r2SCAN meta-GGA predicts that Cu3AgO4 [Fmmm] has an average nearest-neighbor distance around Cu (CN = 4) of 1.911 Å. SOGGA11 gives a neutral aluminum vacancy (next to 3 Ag and 9 Al) in rhombohedral TiAgAl3 [R3m, rhombohedral] (35-atom supercell, referenced to the pure elements) (remark: doubtful: it includes the strain energy of another functional's geometry) an E_f of 0.50 eV. PET-MAD-S 1.6 (machine-learned potential) predicts that the (110) surface plane of tetragonal La3ScZn4 [P4/mmm, tetragonal] (d_slab = 12.3 Å) has a surface formation energy of 0.89 J/m². optB88-vdW predicts that orthorhombic CaIrInGa2Al [Pmma, orthorhombic] (remark: doubtful: it includes the strain energy of another functional's geometry) has a formation energy per atom of -0.48 eV atom⁻¹. MACE-MPA-0 (machine-learned potential) predicts that orthorhombic BaHg2 [Imma, orthorhombic] has a mean atomic volume of 33.3 A^3/atom. r²SCAN+SOC predicts that the (110) surface of La2InGe [Amm2] (9.4 Å film) (remark: doubtful: it includes the strain energy of another functional's geometry) has a surface formation energy of 0.81 J/m². DFT-LDA gives neutral antisite lead on the cadmium sublattice (site 1 of 4) in triclinic PbCd2Te3 [P1, triclinic] (36-atom supercell, referenced to the pure elements) (remark: doubtful: it includes the strain energy of another functional's geometry) an E_f of 0.15 eV. TASK predicts that the (10-10) surface of Hf3Pd2In3 [P-62m] (6.4 Å film) has an E_vac − EF of 3.82 eV.